## CdZn3S4 (No. 156), +0.75% biaxial strain in the (10-10) plane
r2SCAN+D4 results
volume per atom: 20.9 Å^3/atom

## In3AlAs4 (No. 25)
DFT (PBEsol) results
volume per atom: 26.8 Å^3/atom